| formula | symmetry | functional | ΔE_f [eV per atom] |
|---|---|---|---|
| Li2SnVBr6 | R3 | r2SCAN+U+rVV10 | -1.26 |
| Ti4C3S | P6_3/mmc | r2SCAN | -1.19 |
| CrPdPt3 | C2/m | r2SCAN | -0.21 |
| La2Pd5P2 | P4/mmm | r2SCAN | -0.96 |
| Tl3IBr2 | Immm | r2SCAN+rVV10 | -0.84 |
| BaPd2Sb2 | P4/nmm | r2SCAN | -0.87 |
| Cs2Ac2HfSe6 | C2/m | r2SCAN+rVV10 | -1.91 |
| YCuMgSe3 | Cmcm | r2SCAN | -1.34 |
| BiZr4N2S | P-6m2 | r2SCAN | -1.44 |
| Th5Pa3N8 | R-3m | r2SCAN | -1.75 |
| Pa2Se4I | Ima2 | r2SCAN+rVV10 | -1.44 |
| Sr2Y2Bi2P | I4/mmm | r2SCAN+rVV10 | -1.20 |
| SrScIn | P4/nmm | r2SCAN | -0.43 |
| BaSr2Ge | Cmcm | r2SCAN | -0.41 |
| rhombohedral C3H9In | - | r2SCAN+rVV10 | -0.06 |
| LaAg2GaGe | P4/nmm | r2SCAN | -0.46 |
| Li3AlAs2 | Ibam | r2SCAN | -0.76 |
| RbPbBiBr6 | P-31c | r2SCAN+rVV10 | -1.15 |
| LaMg7Zn5 | Imm2 | r2SCAN | -0.18 |
| C3H4N3ORbS3 | P-1 | r2SCAN+rVV10 | -0.41 |
| RbNp2Br7 | Cmmm | r2SCAN+rVV10 | -1.91 |
| Ba2AgAu2 | C2/m | r2SCAN | -0.65 |
| MgGaRhO4 | P4_122 | r2SCAN | -1.95 |
| BaAu11Sn | C2/m | r2SCAN | -0.22 |
| Rb2NaTlBr4 | P2/m | r2SCAN+rVV10 | -1.64 |
| ZrTiAg | I4mm | r2SCAN | -0.05 |
| WIrP | Pnma | r2SCAN | -0.33 |
| CsRbB2Br8 | P-3 | r2SCAN+rVV10 | -1.09 |
| Mg6Ag10In | P-31m | r2SCAN | -0.11 |
| Mn2FeSi | Pmmm | r2SCAN | -0.22 |
| Ta3In | P4/mmm | r2SCAN | 0.00 |
| Li2PuI6 | P-31m | r2SCAN+rVV10 | -1.24 |